First-principles data

tetragonal ordered Zn0.5Cd0.5SnO2 (P4mm); PBE; formation enthalpy: -1.2 eV/atom